Simulation summary

1. Se for Si in the film (site 2, with 4 Ti and 2 Si as neighbours) at a contact of amorphous Ti0.50Si0.50 on Si, wide sample 3: r2SCAN (VASP, relaxed) impurity segregation energy from the bulk -1.89 eV, change in n-type Schottky barrier height -0.00329 eV, extra volume due to the impurity atom 4.76 Å³
2. As substituting for Ge in the film of an amorphous Ti0.50(Si,Ge)0.50 contact on Si0.5Ge0.5 (site 3, 1 Ti and 3 Ge neighbors, sample 11): PET-MAD (a learned potential, unrelaxed) impurity segregation energy from the bulk -0.656 eV